DFT results

A N–Li defect pair (N_{O}–Li_{i}) in baddeleyite-type hafnium(IV) oxide (charge -1, spin 1/2, on the O site with 4 Hf at a mean 2.20 Å, about C1 symmetry, nucleus: Hf with 7 O at 2.11 to 2.26 Å and 1 Li at 2.80 Å, with the most spin) was studied in HSE06 (remark: hardly checked against measurements for such a metal; this charge is never the stable one; the orbital term is left out, and may be large; the isotropic part lacks core polarization), where its hafnium-177 hyperfine interaction tensor eigenvalue closest to zero equals -9.19 MHz, its ¹⁷⁷Hf A-tensor eigenvalue of intermediate magnitude equals -26.3 MHz and its ¹⁷⁷Hf principal hyperfine coupling constant (largest in magnitude) equals -32.7 MHz.